Simulation summary

Calculations on a (100)-oriented V7Ru surface (I4/mmm, tetragonal) (10.5 Å thin film) with r2SCAN yield a surface energy of 2.8 J/m².
With r2SCAN+rVV10, we obtain for Fe2Co5Si (Pbam, orthorhombic) a net magnetic moment of 1.7 μB per atom.